Simulation summary

Ti$_2$CN (#141), $\mathrm{Cl_{i}}$ migration, at rest Cl takes a site of C and pushes that atom out, at the highest saddle for diffusion in three dimensions, Cl next to 2 N and 4 Ti and 2 C, host N displaced off the lattice sites by r2SCAN → shortest Cl-N distance 1.95 Å, shortest Cl-Ti distance 2.14 Å, shortest Cl-C distance 2.28 Å, distance of Cl from the nearest ideal N site (a vacated one) 1.24 Å, length of Cl's hop 1.27 Å